tetragonal (P42/nmc) HfO2:Al with Al at a cation-site fraction of 6.25% and compensating V_O at an O-site fraction of 1.56%, on a (111) polar-phase template at +2% epitaxial strain, in its own energetically favored orientation, one Hf30Al2O63 quasirandom configuration | GGA-PBEsol (remark: not checked against measurements; the tetragonal cell is distorted, and is tetragonal only on average) | average high-frequency dielectric constant ε∞: 4.98
tetragonal (P42/nmc) ZrO2:Dy with Dy at a cation-site fraction of 18.8% and compensating V_O at an O-site fraction of 4.69%, fully relaxed, single Zr26Dy6O61 SQS | r²SCAN (remark: not checked against measurements; the tetragonal cell is distorted, and is tetragonal only on average; nearer to cubic than to tetragonal) | average high-frequency dielectric constant ε∞: 4.86